DFT results

Formula & Symmetry & Case & Theory & Result \\
\hline
cubic Fe & Im$\bar{3}$m & [100] tensile deformation with full transverse and shear relaxation & PBEsol & total magnetisation of a 1-atom cell strained 22.5% in tension 2.28 Bohr magnetons \\
Ni & Fm-3m & in shear on (111) along [11-2], other stresses relaxed & PBEsol & total magnetic moment per 1-atom cell at 14% shear strain 0.61 Bohr magnetons; total magnetic moment per 1-atom cell at 15.8% shear strain 0.61 Bohr magnetons; total magnetic moment per 1-atom cell at 17.5% shear strain 0.60 Bohr magnetons \\